Simulation summary

- TS of the ligand exchange MoO$_{2}$Cl$_{2}$(g) + AlH$_{3}$(g) → MoH(O)$_{2}$Cl(g) + AlH$_{2}$Cl(g), step 2 of 2 on the singlet surface: ωB97X-D3(BJ) Mo-Cl internuclear distance for the bond broken in going from reactants to products 2.66 Å, Mayer bond order of the reaction's scissile Mo–Cl bond 0.44, Al-H internuclear distance for the bond broken in going from reactants to products 2.15 Å, Mayer bond order of the reaction's scissile Al–H bond 0.14, molybdenum–hydrogen distance for the bond that the reaction forms 1.72 Å, Mayer bond index of the Mo-H bond that the reaction creates 0.78
- silyl-transfer reaction MoCl$_{4}$ + SiHCl$_{3}$ → Mo(SiCl$_{3}$)Cl$_{3}$ + HCl in the gas phase: ωB97X-D3(BJ) length of the reacting Mo–Cl bond in the first reactant 2.22 Å, Mayer's bond order for the reacting molybdenum-chlorine bond in the first-listed reactant 1.12, q$_{Hirshfeld}$(Mo) in the first reactant 0.61 e, reacting H-Si bond distance in reactant 2 1.47 Å, Mayer bond index for the H-Si bond that reacts in the second reactant 0.94